DFT results

* monoclinic barium calcium borate fluoride [Cm], p-type carriers: r²SCAN + SOC Seebeck coefficient at 900 K (doping 1e+18 per cm³) 736 μV/K, Seebeck coefficient at 900 K (doping 1e+19 per cm³) 537 μV/K, Seebeck coefficient at 900 K (doping 1e+20 per cm³) 338 μV/K, Seebeck coefficient at 900 K (doping 1e+21 per cm³) 130 μV/K
* HfSe2 [R-3m], electrons: HSE06 + SOC Seebeck coefficient at 600 K (doping 1e+18 per cm³) -619 μV/K, Seebeck coefficient at 600 K (doping 1e+19 per cm³) -422 μV/K, Seebeck coefficient at 600 K (doping 1e+20 per cm³) -230 μV/K, Seebeck coefficient at 600 K (doping 1e+21 per cm³) -82 μV/K
* MoSeS [P-3m1], at 600 K: r²SCAN+rVV10 median speed (heat carriers along the worst direction) 1.4 km/s, median lifetime (heat carriers along the worst direction) 35 ps
* MgZnSe2 [Pmn21]: r²SCAN+rVV10 and r²SCAN (remark: signs depend on the cell's orientation) piezoelectric stress coefficient (e15) -0.16 C/m², piezoelectric stress coefficient (e24) 0.16 C/m², piezoelectric stress coefficient (e31) -0.13 C/m², piezoelectric stress coefficient (e32) 0.16 C/m², piezoelectric stress coefficient (e33) -0.02 C/m²
* NbIrS4 [Pmn21], electrons: HSE06 + SOC Seebeck coefficient at 900 K (doping 1e+18 per cm³) -347 μV/K, Seebeck coefficient at 900 K (doping 1e+19 per cm³) -494 μV/K, Seebeck coefficient at 900 K (doping 1e+20 per cm³) -328 μV/K, Seebeck coefficient at 900 K (doping 1e+21 per cm³) -132 μV/K
* Cu2Al2TeSe3 [C2], at 300 K: DFT (r2SCAN) lattice thermal conductivity 5.7 W/(m K), isotopically pure lattice thermal conductivity 5.7 W/(m K), lattice thermal conductivity in 100 nm grains 2.4 W/(m K), lattice thermal diffusivity 3.4 mm²/s, isochoric heat capacity 1.67 MJ/(m³ K), heat capacity weighted anharmonic linewidth percent of frequency 1.8
* trigonal SrZnAsO [P-3m1], at 600 K: DFT (r2SCAN) lattice thermal conductivity within one 100 nm grain (a) 3.2 W/(m K), lattice thermal conductivity within one 100 nm grain (b) 3.2 W/(m K), lattice thermal conductivity within one 100 nm grain (c) 1.7 W/(m K)
* triclinic copper(II) fluorosulfate [P-1]: r²SCAN+rVV10 and HSE06 static permittivity 4
* cubic CeRu₄As₁₂ [Im-3]: DFT (r2SCAN) energy of formation -0.5 eV per atom
* tetragonal Ruddlesden-Popper Sr₃Hf₂O₇: DFT (r2SCAN) electron Frohlich coupling 3.31, electron polaron binding 189 meV, electron polaron mass 1.6 m_e, hole Frohlich coupling 5.35, hole polaron binding 315 meV, mean longitudinal polar phonon 54 meV
* Sr3AlAs3 [Cmce], holes: r²SCAN + SOC (remark: The undoped crystal's own electrons and holes change the coefficient by 10 μV/K or more up to 10¹⁸ per cm³ at 900 K, and the second set's often at heavier doping and lower temperature too. Those values hang on the gap, and on giving electrons and holes the same relaxation time. r2SCAN usually makes a gap too narrow. HSE06 gives these bands a gap of 1.52 eV) Seebeck coefficient at 900 K (doping 1e+18 per cm³) 700 μV/K, Seebeck coefficient at 900 K (doping 1e+19 per cm³) 517 μV/K, Seebeck coefficient at 900 K (doping 1e+20 per cm³) 322 μV/K, Seebeck coefficient at 900 K (doping 1e+21 per cm³) 146 μV/K
* orthorhombic ScNbCo₂Sb₂ [Pmn2₁]: DFT (r2SCAN) elastic constant (C44) 76.0 GPa, elastic constant (C55) 74.7 GPa, elastic constant (C66) 102 GPa